The reaction H2S(g) → SH* + H* (dissociative adsorption) at two bonded surface atoms (bare Si and bare Si) on Si(110) with H termination away from the reaction site (A = 1.25 nm² per surface cell) was studied in transition-state theory on HSE06-D3(BJ)//r2SCAN+rVV10 with a CCSD(T) cluster correction (remark: r2SCAN+rVV10 missed its lab check on barriers), where its log rate (base 10, s⁻¹ per free site) with the gas at 1 Torr as the initial state, at 600 °C equals 4.7, its log rate (base 10, s⁻¹ per free site) with the gas at 1 Torr as the initial state, at 800 °C equals 4.2, its log rate (base 10, s⁻¹ per free site) with the gas at 1 Torr as the initial state, at 1000 °C equals 3.9, its log10 of the rate constant in s⁻¹ from the adsorbed state at 400 °C equals 11.0, its log10 of the rate constant in s⁻¹ from the adsorbed state at 600 °C equals 11.4 and its log10 of the rate constant in s⁻¹ from the adsorbed state at 800 °C equals 11.6.
The reaction O-InMe2* + H → O-InMe(CH2)* + H2 (hydrogen abstraction by a radical; following O-H* + InMe3 → O-InMe2* + CH4; the grafted In is bonded to one O and one OH of the surface) on α-cristobalite SiO2(101) with 4.9 single silanols per nm² (1.63 nm² cell) was studied in transition-state theory on RPBE//r2SCAN+rVV10 (remark: not checked against measurements), where its lg(r/s⁻¹) per vacant site for reaction from the gas phase at 100 °C and 1 Torr equals 2.8, its lg(r/s⁻¹) per vacant site for reaction from the gas phase at 200 °C and 1 Torr equals 3.4, its lg(r/s⁻¹) per vacant site for reaction from the gas phase at 300 °C and 1 Torr equals 3.9 and its lg(r/s⁻¹) per vacant site for reaction from the gas phase at 400 °C and 1 Torr equals 4.2.
The reaction Si2H6(g) + H* → SiH3* + SiH4(g) (exchange with a surface group; the molecule's Si atom gives one of its own H atoms to the leaving group, and takes the surface's) at a surface Si atom on H-covered Si(001)-2×1, with one Ge atom just under the site (2.36 nm² cell) was studied in transition-state theory on RPBE//r2SCAN+rVV10 (remark: not checked against measurements), where its log rate (base 10, s⁻¹ per free site) with the gas at 1 Torr as the initial state, at 400 °C equals -12.5, its log rate (base 10, s⁻¹ per free site) with the gas at 1 Torr as the initial state, at 600 °C equals -9.0, its log rate (base 10, s⁻¹ per free site) with the gas at 1 Torr as the initial state, at 800 °C equals -6.8 and its log rate (base 10, s⁻¹ per free site) with the gas at 1 Torr as the initial state, at 1000 °C equals -5.2.